Calculated properties

CaOCl [#12], two-dimensional crystal, 1 layer by r2SCAN+D3(BJ)-ATM -> cleavage energy 0.18 J m-2